Computed values

Task: estimate the HSE06 result for Ti2PtSi2 (P4/mbm, tetragonal).
Answer: D(E) averaged from about 0.2 eV below to about 0.2 eV above E_F 0.402 states/eV per atom

Task: estimate the r2SCAN result for a (010)-oriented La2AgSi2 surface (C2/m, monoclinic) (film thickness 4.4 Å).
Answer: D(E) averaged from about 0.2 eV below to about 0.2 eV above E_F 0.707 states/eV per atom

Task: estimate the HSE06 result for ErCuGe (P63mc).
Answer: D(E) averaged from about 0.2 eV below to about 0.2 eV above E_F 0.124 states/eV per atom, spin polarization near the Fermi level 28.97 % and maximum atom-resolved spin moment 3.025 μB

Task: estimate the SOGGA result for a (100)-oriented BaZn2Bi2 surface (I4/mmm, tetragonal) (film thickness 10.0 Å).
Answer: D(E) averaged from about 0.2 eV below to about 0.2 eV above E_F 0.230 states/eV per atom

Task: estimate the r2SCAN+D3(BJ)-ATM result for Sr2Pd (I4/mcm, tetragonal).
Answer: D(E) averaged from about 0.2 eV below to about 0.2 eV above E_F 0.479 states/eV per atom

Q: What does r2SCAN+SOC give for a (110)-oriented La2AuGe surface (P4/mmm, tetragonal) (film thickness 7.7 Å)?
A: The D(E) averaged from about 0.2 eV below to about 0.2 eV above E_F is 0.656 states/eV per atom.

Task: estimate the r2SCAN result for a (001)-oriented Pd8CuSi2 surface (Immm, orthorhombic) (film thickness 17.1 Å).
Answer: D(E) averaged from about 0.2 eV below to about 0.2 eV above E_F 0.401 states/eV per atom

Task: estimate the MGGAC result for ScNbCo2 (P4/mmm, tetragonal).
Answer: D(E) averaged from about 0.2 eV below to about 0.2 eV above E_F 0.553 states/eV per atom, average Fermi velocity 3.204 10⁵ m/s, spin polarization near the Fermi level 68.36 % and maximum atom-resolved spin moment 1.420 μB